We ran DFT-PBE on ordered Hg$_{0.5}$Zn$_{0.5}$Ga$_2$S$_4$ (space group C2) (under 3 GPa) and found that its hole effective mass (harmonic mean over directions) is 0.435 m0. We ran DFT-PBEsol on NaTl-type AlLi and found that its minimum optical phonon frequency ω$_{min}$ at the Γ point (imaginary modes negative) is 273.2 cm⁻¹. We ran DFT-r2SCAN on SrHfO3 (space group P63/mmc) and found that its electron effective mass is 0.59 m0. When RbF (space group F-43m) is calculated with RPBE, the calculated direct band gap is 4.818 eV. When RbF (rock salt, Fm-3m) is measured, the band gap is 10.3 eV (mostly low-temperature values). When Na3OI (space group Pm-3m) (-1.2% biaxial strain in the (001) plane) is calculated with GW (G₀W₀@PBE), the calculated direct band gap is 3.284 eV. We ran DFT-PBE on Al$_3$PAsSb (space group P3m1) and found that its E$_{form}$ is -0.37 eV/atom. We ran PW91 on GeScGaTe$_4$ (space group R3m) (keeping the GeScSbTe$_4$ lattice) and found that its density of states within about 0.2 eV of the Fermi energy is 0.449 states/eV per atom. When Cd2SSe (space group P3m1) is calculated with DFT-PBE, the shear modulus (VRH average) is 15.61 GPa, the VRH Young's modulus is 42.32 GPa, the C$_{11}$ is 71.02 GPa, the C$_{12}$ is 40.69 GPa and the C$_{13}$ is 34.38 GPa. When ordered In$_{0.5}$Ga$_{0.5}$As (space group Pmn2$_1$) is calculated with DFT-r2SCAN, the hole effective mass (harmonic mean over directions) is 0.064 m0. When MgTl$_3$ (space group P6$_3$/mmc) (ε_[11-20] = +3%, uniaxial) is calculated with DFT (LDA), the average volume per atom is 25.2 Å³ per atom. When Al$_8$MoTi$_3$ (space group Imm2) is calculated with DFT-PBE (remark: doubtful: it includes the strain energy of another functional's geometry), the E$_{form}$ is -0.37 eV/atom. When KSbS$_2$ (space group R-3m) is calculated with PET-MAD-S 1.6+D3(BJ) (machine-learned potential), the C$_{44}$ is 30.22 GPa, the Poisson's ratio ν$_H$ in the Hill approximation is 0.247, the longitudinal sound speed in the polycrystalline material is 4.586 km s⁻¹, the v$_t$ (polycrystal) is 2.659 km s⁻¹ and the Debye temperature derived from elastic moduli is 297.4 K. We ran rigid-ion Morse (force field) on AlScSi$_2$O$_7$ (space group C2) ((100) in-plane biaxial strain of -1.5%) and found that its E(ε) − E(0) is 4.090 meV atom⁻¹ and its mean in-plane normal stress in the tension-positive convention is -3.974 GPa. We ran rev-vdW-DF2 on Ti$_2$SrPbO$_6$ (space group P4/mmm) (applied [110]–[001] shear of +3%) and found that its calculated bandgap energy is 1.84 eV. As measured, Pb0.5Sr0.5TiO3 (alloy) has an optical gap of 3.55 eV (film). When zincblende Si$_{0.5}$Ge$_{0.5}$ ((001) in-plane biaxial strain of +1.5%) is calculated with DFT (LDA), the average volume per atom is 21.3 Å³ per atom. We ran DFT (LDA) on CoNi2Pt (space group P2/m) and found that its average volume per atom is 11.4 Å³ per atom.